Calculated properties

crystal & space group & case & functional & remark & result \\
\hline
monolayer PtSSe on monolayer HfS$_{2}$, S-Pt-Se from the bottom, in the stacking halfway between AbC AbC and AbC BcA & - & stacking sequence read from the bottom up, capital letters denote anions, lattice-matched by strain & optB86b-vdW & not checked against measurements & electrostatic potential difference (vacuum above minus vacuum below) 661.4 mV \\
A-type La$_{2}$O$_{3}$ & - & hydrogen in an interstitial position adjacent to a zirconium atom occupying a lanthanum lattice site, lowest formation energy configuration for each q & DD-r²SCAN & not checked against measurements & algebraically smallest eigenvalue of P$_{ij}$, the elastic dipole tensor, in the 0 charge state (positive if the crystal expands) -4.5 eV; intermediate eigenvalue of the elastic dipole tensor in charge state 0 (positive for lattice expansion) -1.7 eV; highest principal component of the elastic dipole tensor, P$_{max}$ (charge state 0, positive for expansion of the host) 3.1 eV \\
tetragonal IrO$_{2}$ & P4$_{2}$/mnm & antimony atom occupying an iridium lattice site & RPBE on r²SCAN geometries & not checked against measurements & Sb impurity formation energy, referenced to bulk Sb and bulk Ir -1.02 eV \\
Al$_{2}$MgO$_{4}$ spinel & Fd-3m & palladium atom occupying an aluminum lattice site & HSE & - & PL band width W(300 K) for hole capture by the -1 state 0.77 eV \\
vertically stacked bilayer of SnSSe over GaSe (SnSSe ordered Se-Sn-S from below) in AbbA BaC stacking & - & stacking sequence read from the bottom up, capital letters denote anions, lattice-matched by strain & optB86b-vdW & not checked against measurements & valence-band maximum (VBM) vs. vacuum above the slab -6.268 eV; CBM energy referenced to the top-surface vacuum level -5.642 eV \\
Ir(Me-amd)(CO)2 adsorbed on Ir(111) precovered with 6.2 CH3 per nm² & - & 1.61 nm² cell, Me-amd: N,N'-dimethylacetamidinate & RPBE//rev-vdW-DF2 & a rough estimate, and no saddle & barrier to passage of the molecule through the surface layer, measured from the gas phase 3.01 eV \\
ZnO & - & zinc vacancy adjacent to a copper atom occupying a zinc lattice site, spin state with total moment 4 μB for defect charge +1 and 3 μB for defect charge 0 & DD-r²SCAN + one-dimensional multiphonon theory with HSE06 coupling & the spin is unsure; a lower electronic state was found; the carrier changes its orbital on the way; from an extrapolated curve; near or past the s-wave limit, so it only shows fast capture; such values missed their lab check badly, and real capture can be far faster & direct multiphonon hole capture cross-section at 300 K, charge state 0 3.2e-14 cm² \\
reaction Ru(acac)2(CO)2* + O* → Ru(CH3C(O)CHC(CH2)O)(acac)(CO)2* + OH* on Ru(0001) precovered with 5.0 O per nm² & - & 1.59 nm² cell, acac: acetylacetonate & rev-vdW-DF2 & this method missed its lab check on clean surfaces' barriers; the clean surface's cell may differ in width & E$_{TS}$(covered) − E$_{TS}$(clean), both relative to the gas phase 0.67 eV \\
reaction Al(CH3CH(CH2)CH3)2* + ZrCpCl3* → Al(CH3CH(CH2)CH3)2Cl* + ZrCpCl2* on Al-terminated D023-ZrAl3(110) & - & - & rev-vdW-DF2 & this method puts whole depositions too far uphill & ΔE$_{r}$ (each adsorbed species calculated separately) -0.38 eV \\
silicon oxycarbide (amorphous, 9 at% C, 0 at% H, model formula Si$_{42}$C$_{10}$O$_{64}$) & - & reaction Si-O + HBr → Si-Br + H-O of one molecule with one Si-O bond, in the product, at one 1.67 Å Si–O bond picked for a low product, with the attacked Si bonded to 4 O, and the leaving O to 2 Si at 133° to the bond & r²SCAN+rVV10 & the glass is a bond-switching model & separation between the Si under attack and the departing O 3.08 Å; Si–Br distance (attacked atom to the molecule's Br) 2.22 Å; r(Br_mol···H_transferred) 2.62 Å; internuclear distance r from the migrating H to the leaving-group O 0.96 Å \\
hydroxylated rutile SnO$_{2}$(110) with 4.7 terminal OH and 4.7 μ-OH per nm² & - & reaction O-H* + TiCl4 → O-TiCl3* + HCl (first ligand exchange), in-plane supercell area 1.29 nm² & rev-vdW-DF2//r²SCAN+rVV10 & r2SCAN+rVV10 missed its lab check on barriers; includes a rearrangement after desorption; sensitive to the slab's thickness; the saddle may be that of another motion & ΔE‡_overall, largest rise from any state to a subsequent one, desorption step included 0.75 eV \\
the reaction Ru(C6H6)(chd)(g) + 6 Al(C2H5)3(g) → RuAl6(s) + 2 C6H6(g) + 9 C2H4(g) + 9 C2H6(g) + H2(g) & - & chd: 1,3-cyclohexadiene & RPBE//rev-vdW-DF2 & this method missed its lab check, putting depositions too far uphill & ΔE$_{elec}$ of reaction -4.06 eV; thermodynamic driving force as ΔG of reaction at 200 °C, each gas at 1 bar -12.89 eV; thermodynamic driving force as ΔG of reaction at 300 °C, each gas at 1 bar -14.59 eV; thermodynamic driving force as ΔG of reaction at 400 °C, each gas at 1 bar -16.24 eV \\
the reactant complex of the gas-phase silylation Cu(acac)2 + SiHCl3 → Cu(SiCl3)(acac) + Hacac & - & doublet; Hacac: acetylacetone (enol), acac: acetylacetonate & ωB97M-V//ωB97X-D3(BJ) & not checked against measurements & ΔH_298 with respect to the isolated reactants -28.2 kJ mol⁻¹ \\
amorphous In-Ga-Zn oxide (In:Ga:Zn = 3:1:1) & - & O atom (bonded to 3 In and 1 Zn; 3.77 Å from the defect) at an O vacancy (charge 0; the missing O was bonded to 3 In; nearest metals In at 1.7 Å, In at 1.9 Å, In at 2.0 Å, In at 3.6 Å and Zn at 3.7 Å) & HSE06 on r²SCAN geometries & such values missed their lab check; a learned potential made the glass & ¹⁷O C_Q -2.05 MHz \\
4H polytype SiC(11-20), adsorbed Cl coverage 1.9 nm⁻² on the initially clean surface & - & 1.07 nm² slab cell & r²SCAN+rVV10 & - & initial mean Bader charge of surface Si later bonded to 1 added Cl 2.76 e; avg. Bader partial charge, surface Si carrying 1 added Cl, after modification 2.95 e; starting mean length of the surviving Si–C back bonds at surface Si to which 1 added Cl will be bonded 1.796 Å; mean d(Si–C) of intact back bonds, post-modification, surface Si with 1 added Cl 1.854 Å \\
reaction of Si(OCH$_{3}$)$_{4}$ with N$_{2}$H$_{4}$ to form Si(NHNH$_{2}$)(OCH$_{3}$)$_{3}$ and CH$_{3}$OH in the gas phase & - & - & ωB97M-V//ωB97X-D3(BJ) & - & enthalpy change of the reaction at 298 K 49.5 kJ mol⁻¹; Gibbs free energy of reaction at 100 °C and 1 bar 43.9 kJ mol⁻¹; Gibbs free energy of reaction at 200 °C and 1 bar 41.9 kJ mol⁻¹; Gibbs free energy of reaction at 300 °C and 1 bar 39.9 kJ mol⁻¹; Gibbs free energy of reaction at 400 °C and 1 bar 37.7 kJ mol⁻¹ \\